bare hex-La2O3(0001), ordered monolayer of the thiol C12H26S (R-SH → RS* + H*, R = dodecyl, H* on a surface anion), 2-molecule cell, 4.99 molecules/nm²; rev-vdW-DF2 (remark: this kind of calculation missed its lab check; such changes were mostly too negative; includes a rearrangement of the surface); ΔΦ (vacuum level shift, no band bending): -0.25 eV
bare α-Al2O3(1-102), ordered monolayer of the amine C12H27N (R-NH2 → RNH2*, R = dodecyl), 4.11 molecules per nm², 1 per cell; BEEF-vdW on rev-vdW-DF2 geometries (remark: this kind of calculation missed its lab check; such changes were mostly too negative); ΔΦ (vacuum level shift, no band bending): -2.17 eV
clean RuAl(110), ordered monolayer of the thiol C4H10S (R-SH → RS* + ½ H2, R = butyl), 2-molecule cell, 5.32 molecules/nm²; rev-vdW-DF2 (remark: this kind of calculation missed its lab check; r2SCAN+rVV10's magnetism here may be an artefact; such changes were mostly too negative); coating-induced work function change: -1.42 eV
Cu(100) (clean surface), ordered monolayer of the amine C10H6F17N (R-NH2 → RNH2*, R = 1H,1H,2H,2H-perfluorodecyl), 1-molecule cell, 3.16 molecules/nm²; BEEF-vdW on rev-vdW-DF2 geometries (remark: this kind of calculation missed its lab check; such changes were mostly too negative); coating-induced work function change: -0.71 eV
clean TiC(100), ordered monolayer of the thiol C12H26S (R-SH → RS* + ½ H2, R = dodecyl), 2-molecule cell, 4.29 molecules/nm²; r2SCAN+rVV10 on rev-vdW-DF2 geometries (remark: this kind of calculation missed its lab check; such changes were mostly too negative); coating-induced work function change: -0.80 eV
bare rutile TiO2(110), ordered monolayer of the thiol C2H6S (R-SH → RS* + H*, R = ethyl, H* on a surface anion), 2.61 molecules per nm², 1 per cell; BEEF-vdW on rev-vdW-DF2 geometries (remark: this kind of calculation missed its lab check; sensitive to the slab's thickness; such changes were mostly too negative; protons moved, so the layer isn't quite the equation's product); ΔΦ (vacuum level shift, no band bending): -1.41 eV
bare tetragonal W2N(001), of the β-Mo2N type, ordered monolayer of the amine C18H39N (R-NH2 → RNH2*, R = octadecyl), 3.64 molecules per nm², 2 per cell; BEEF-vdW on rev-vdW-DF2 geometries (remark: this kind of calculation missed its lab check; such changes were mostly too negative); coating-induced work function change: -2.16 eV
bare Rh(111), ordered monolayer of the thiol C10H5F17S (R-SH → RS* + ½ H2, R = 1H,1H,2H,2H-perfluorodecyl), 2.68 molecules per nm², 1 per cell; BEEF-vdW on rev-vdW-DF2 geometries (remark: this kind of calculation missed its lab check; such changes were mostly too negative); coating-induced work function change: -0.08 eV
bare monoclinic ZrO2(-111), ordered monolayer of the carboxylic acid C7H5F9O2 (R-COOH → RCOO* + H*, R = 1H,1H,2H,2H-perfluorohexyl, H* on a surface anion), 2.25 molecules per nm², 1 per cell; rev-vdW-DF2 (remark: this kind of calculation missed its lab check; such changes were mostly too negative); ΔΦ (vacuum level shift, no band bending): -0.68 eV
Co(0001) (clean surface), ordered monolayer of the sulfonic acid C10H5F17O3S (R-SO3H → RSO3* + ½ H2, R = 1H,1H,2H,2H-perfluorodecyl), 2-molecule cell, 3.81 molecules/nm²; rev-vdW-DF2 (remark: this kind of calculation missed its lab check; such changes were mostly too negative); coating-induced work function change: -0.52 eV
Al(111) (clean surface), ordered monolayer of the alkyne C20H38 (R-C≡CH → RCC* + ½ H2, R = octadecyl), 1-molecule cell, 4.84 molecules/nm²; r2SCAN+rVV10 on rev-vdW-DF2 geometries (remark: this kind of calculation missed its lab check; such changes were mostly too negative; a thicker slab binds a little more weakly); coating-induced work function change: -1.58 eV
clean TiN(100), ordered monolayer of the thiol C11H25NS (R-SH → RS* + ½ H2, R = 11-aminoundecyl), 1-molecule cell, 3.74 molecules/nm²; BEEF-vdW on rev-vdW-DF2 geometries (remark: this kind of calculation missed its lab check; such changes were mostly too negative); coating-induced work function change: 1.71 eV
β-Si3N4(0001) surface bearing 6.0 OH and 6.0 NH per square nanometer, ordered monolayer of the silanetriol C11H24O3Si (O-H* + R-Si(OH)3 → O-Si(OH)2R* + H2O, R = undec-10-enyl), 2-molecule cell, 4 molecules/nm²; rev-vdW-DF2 (remark: this kind of calculation missed its lab check; such changes were mostly too negative; the silanes aren't cross-linked); ΔΦ (vacuum level shift, no band bending): -1.24 eV
Ni(111) (clean surface), ordered monolayer of the amine C8H19N (R-NH2 → RNH2*, R = octyl), 2-molecule cell, 5.5 molecules/nm²; BEEF-vdW on rev-vdW-DF2 geometries (remark: this kind of calculation missed its lab check; such changes were mostly too negative; not every molecule is bonded to the surface); coating-induced work function change: -2.10 eV
bare rutile GeO2(110), ordered monolayer of the carboxylic acid C19H38O2 (R-COOH → RCOO* + H*, R = octadecyl, H* on a surface anion), 3.74 molecules per nm², 2 per cell; r2SCAN+rVV10 on rev-vdW-DF2 geometries (remark: this kind of calculation missed its lab check; sensitive to the slab's thickness; such changes were mostly too negative); ΔΦ (vacuum level shift, no band bending): -2.54 eV
bare CoSi2(111), ending in a Si-Co-Si trilayer, ordered monolayer of the thiol C12H26S (R-SH → RS* + ½ H2, R = dodecyl), 2-molecule cell, 5.47 molecules/nm²; r2SCAN+rVV10 on rev-vdW-DF2 geometries (remark: this kind of calculation missed its lab check; such changes were mostly too negative); coating-induced work function change: -2.56 eV
Ru(0001) (clean surface), ordered monolayer of the amine C18H39N (R-NH2 → RNH2*, R = octadecyl), 1-molecule cell, 5.29 molecules/nm²; BEEF-vdW on rev-vdW-DF2 geometries (remark: this kind of calculation missed its lab check; such changes were mostly too negative); coating-induced work function change: -3.12 eV
Ta(110) (clean surface), ordered monolayer of the amine C12H27N (R-NH2 → RNH2*, R = dodecyl), 2-molecule cell, 3.72 molecules/nm²; optB88-vdW on rev-vdW-DF2 geometries (remark: this kind of calculation missed its lab check; such changes were mostly too negative; noisy by about 0.05 eV); coating-induced work function change: -2.58 eV
4H-polytype SiC(0001) with every topmost Si atom bearing one OH, ordered monolayer of the aminosilane C16H37NSi (O-H* + R-SiMe2(NMe2) → O-SiMe2R* + HNMe2, R = dodecyl), 1-molecule cell, 2.44 molecules/nm²; optB88-vdW on rev-vdW-DF2 geometries (remark: this kind of calculation missed its lab check; on the hexagonally stacked one of this polytype's two terraces; such changes were mostly too negative; the uncoated slab has two close forms, which differ in work function); ΔΦ (vacuum level shift, no band bending): -0.19 eV
Ir(111) (clean surface), ordered monolayer of the amine C4H11N (R-NH2 → RNH2*, R = butyl), 1-molecule cell, 5.24 molecules/nm²; r2SCAN+rVV10 on rev-vdW-DF2 geometries (remark: this kind of calculation missed its lab check; such changes were mostly too negative); coating-induced work function change: -3.70 eV
bare Re(0001), ordered monolayer of the thiol C4H10S (R-SH → RS* + ½ H2, R = butyl), 5.08 molecules per nm², 1 per cell; optB88-vdW on rev-vdW-DF2 geometries (remark: this kind of calculation missed its lab check; such changes were mostly too negative; noisy by about 0.05 eV); coating-induced work function change: -1.53 eV
Ti(0001) (clean surface), ordered monolayer of the phosphonic acid C4H11O3P (R-PO(OH)2 → RPO3H* + ½ H2, R = butyl), 1-molecule cell, 4.49 molecules/nm²; rev-vdW-DF2 (remark: this kind of calculation missed its lab check; r2SCAN+rVV10's magnetism here may be an artefact; such changes were mostly too negative; without spin, though the layer may be magnetic); coating-induced work function change: -2.22 eV
bare Ag(111), ordered monolayer of the alkyne C12H5F17 (R-C≡CH → RCC* + ½ H2, R = 1H,1H,2H,2H-perfluorodecyl), 2.78 molecules per nm², 1 per cell; rev-vdW-DF2 (remark: this kind of calculation missed its lab check; such changes were mostly too negative); coating-induced work function change: 0.27 eV
clean β-Ga2O3(010), ordered monolayer of C6H6O (R-OH → RO* + H*, R = phenyl, H* on a surface anion), 3-molecule cell, 4.37 molecules/nm²; r2SCAN+rVV10 on rev-vdW-DF2 geometries (remark: this kind of calculation missed its lab check; such changes were mostly too negative); ΔΦ (vacuum level shift, no band bending): -0.87 eV
bare tetragonal SrTiO3(001), TiO2-ended, ordered monolayer of the carboxylic acid C7H6O2 (R-COOH → RCOO* + H*, R = phenyl, H* on a surface anion), 3-molecule cell, 4.95 molecules/nm²; optB88-vdW on rev-vdW-DF2 geometries (remark: this kind of calculation missed its lab check; such changes were mostly too negative); ΔΦ (vacuum level shift, no band bending): -1.13 eV
Pt(111) (clean surface), ordered monolayer of the carboxylic acid C8H8O2 (R-COOH → RCOO* + ½ H2, R = benzyl), 2-molecule cell, 4.28 molecules/nm²; optB88-vdW on rev-vdW-DF2 geometries (remark: this kind of calculation missed its lab check; such changes were mostly too negative; noisy by about 0.05 eV); coating-induced work function change: -1.68 eV
bare AlN(10-10), ordered monolayer of the phosphonic acid C10H6F17O3P (R-PO(OH)2 → RPO3H* + H*, R = 1H,1H,2H,2H-perfluorodecyl, H* on a surface anion), 3.24 molecules per nm², 1 per cell; r2SCAN+rVV10 on rev-vdW-DF2 geometries (remark: this kind of calculation missed its lab check; such changes were mostly too negative; protons moved, so the layer isn't quite the equation's product); ΔΦ (vacuum level shift, no band bending): 2.78 eV
clean NiAl(110), ordered monolayer of the sulfonic acid C18H38O3S (R-SO3H → RSO3* + ½ H2, R = octadecyl), 1-molecule cell, 4.33 molecules/nm²; r2SCAN+rVV10 on rev-vdW-DF2 geometries (remark: this kind of calculation missed its lab check; such changes were mostly too negative); coating-induced work function change: -1.49 eV
clean ZrN(100), ordered monolayer of the phosphonic acid C8H19O3P (R-PO(OH)2 → RPO3H* + ½ H2, R = octyl), 2-molecule cell, 3.82 molecules/nm²; optB88-vdW on rev-vdW-DF2 geometries (remark: this kind of calculation missed its lab check; such changes were mostly too negative; noisy by about 0.05 eV); coating-induced work function change: 0.30 eV
uncovered (10-10) surface of hexagonal wurtzite-type ZnO, ordered monolayer of the carboxylic acid C3H6O2 (R-COOH → RCOO* + H*, R = ethyl, H* on a surface anion), 1-molecule cell, 2.98 molecules/nm²; BEEF-vdW on rev-vdW-DF2 geometries (remark: this kind of calculation missed its lab check; such changes were mostly too negative); ΔΦ (vacuum level shift, no band bending): -1.04 eV
Au(111) (clean surface), ordered monolayer of the alcohol C8H18O (R-OH → RO* + ½ H2, R = octyl), 2-molecule cell, 5.49 molecules/nm²; BEEF-vdW on rev-vdW-DF2 geometries (remark: this kind of calculation missed its lab check; such changes were mostly too negative; without the herringbone reconstruction); coating-induced work function change: -0.50 eV
Pd(111) (clean surface), ordered monolayer of the carboxylic acid C9H18O2 (R-COOH → RCOO* + ½ H2, R = octyl), 2-molecule cell, 4.36 molecules/nm²; optB88-vdW on rev-vdW-DF2 geometries (remark: this kind of calculation missed its lab check; r2SCAN+rVV10's magnetism here may be an artefact; such changes were mostly too negative; noisy by about 0.05 eV); coating-induced work function change: -1.15 eV